First-principles data

Ca3Ag3AsP2 (space group P-62m), P-62m order with 44% unlike pairs / rVV10 (remark: doubtful: it includes the strain energy of another functional's geometry) / energy measured from that of the P-62m ordering with an unlike-pair fraction of 67%: 6.578 meV per atom
Pb2TaSnO6 (space group P4/mmm) / LDA / density of states within about 0.2 eV of the Fermi energy: 0.376 states/eV per atom